Computed values

Crystal & Space group & Method & Result & experimental value \\
\hline
(H3O)2MgZr2(SO4)6·2H2O & P1 & r²SCAN+rVV10 & convex hull distance ΔE_hull 54 meV/atom; crystal binding energy relative to isolated atoms 4.57 eV/atom; mass density 2.68 g/cm3 & - \\
Hf7ZrO16 & P1 & DFT (r2SCAN) & convex hull distance ΔE_hull 20 meV/atom; crystal binding energy relative to isolated atoms 7.76 eV/atom; mass density 9.90 g/cm3; formation energy with SOC -3.770 eV/atom; atomisation energy per atom including spin-orbit effects 7.65 eV/atom & - \\
Ag3F8 & P21/c & DFT (r2SCAN) & convex hull distance ΔE_hull 0.0 meV/atom; crystal binding energy relative to isolated atoms 2.65 eV/atom; mass density 5.28 g/cm3 & - \\
rhombohedral lanthanum aluminum oxide & - & DFT (r2SCAN) & convex hull distance ΔE_hull 0.0 meV/atom; crystal binding energy relative to isolated atoms 6.83 eV/atom; mass density 6.51 g/cm3 & density 6.51 g/cm³ (pseudocubic perovskite, single crystal, 298 K) \\